compound & space group & case & theory & computed E_g^dir [eV] \\
\hline
LiO₆RbTa₂ & #225 & at a pressure of 10 GPa & DFT (LDA) & 2.208 \\
S₅Se₃Zr₄ & #6 & - & PBE+D3(BJ) & 0.456 \\
Ge₈SSe₇ & #6 & ε_biax = +3% in the (001) plane, all other strains zero & rev-vdW-DF2 & 0.963 \\
BaZnOSe & Pm & - & HSE03 & 1.739 \\